Simulation summary

Q: What does r2SCAN+rVV10 shifted to the HSE06 gap give for Cs₃Rb₂InBr₆ [C2/m, No. 12]?
A: The refractive index n (λ → ∞) is 1.72, the optical dielectric constant is 2.97, the n(589 nm) is 1.77, the long-wavelength refractive-index anisotropy is 0.005, the birefringence Δn at 589 nm is 0.005 and the V-number is 23.